Within vdW-DF, a (100) film of TiAu (about 14 Å thick, with Ag for the outermost Au) is found to have a DOS near EF (about ±0.2 eV) of 1.139 states/eV per atom, a spin polarisation near the Fermi level of 0.65 % and a max. atomic spin moment ms of 1.094 μ_B.
Cd substituting for Cu (site 1 of 2) in Cu2NiSnO4 (P2/m) (1 in 8) was studied in LDA (remark: doubtful: the moment doesn't fit the electron count, so bands are partly filled on this k-mesh), where its total spin moment per cell equals 7.713 μ_B and its max. atomic spin moment ms equals 1.436 μ_B.
The (010) facet of barium magnesium fluoride (Cmcm, no. 63) (7.2 Å thick) was studied in GGA-PBEsol, where its surface energy σ equals 0.27 J/m2.
Within GGA-PBEsol, a neutral S vacancy (site 2 of 3) in SrYBS4 (P21/m) (28-atom cell) is found to have a theoretical largest Eg near the Fermi energy of 0.845 eV and a theoretical ε(lowest unoccupied) − ε(highest occupied) of 0.564 eV.
Within GGA-PBEsol, the (110) facet of PuRu (Pm-3m, no. 221) (11.7 Å thick) (remark: doubtful) is found to have a DOS near EF (about ±0.2 eV) of 2.749 states/eV per atom, a spin polarisation near the Fermi level of 75.71 % and a max. atomic spin moment ms of 4.817 μ_B.
Within GGA-PBEsol, a neutral Bi_Y center in Y2BiSbO8 (Cmmm, no. 65) (24-atom cell, chemical potentials of the pure elements) is found to have a formation energy E_f of 6.31 eV.
The (110) surface of La3AuGa2 (P4/mmm) (10.6 Å film) was studied in r²SCAN, where its DOS near EF (about ±0.2 eV) equals 0.820 states/eV per atom.
Within M11-L, a neutral V_Pt center (next to 3 Ga) in Mg4Pt2GaSi (P-6m2, no. 187) (32-atom simulation cell) is found to have a DOS near EF (about ±0.4 eV) of 0.205 states/eV per atom.
Within LDA, Li2ZnSi (P6_3/mmc, no. 194) is found to have a DOS near EF (about ±0.2 eV) of 0.088 states/eV per atom.
Within r²SCAN, Ba6GaSb2 (P31m, no. 157) is found to have a length of lattice vector a of 9.132 Å and a c of 5.269 Å.
Within r²SCAN+SOC, the (101) surface of MgSc5Pt4 (P4/mmm) (9.8 Å film) is found to have a DOS near EF (about ±0.2 eV) of 0.741 states/eV per atom.
The (001) facet of TaNb2O6 (P4_2/mnm, no. 136) (8.7 Å thick) was studied in PET-OMat-S (machine-learned potential), where its surface energy σ equals 1.03 J/m2.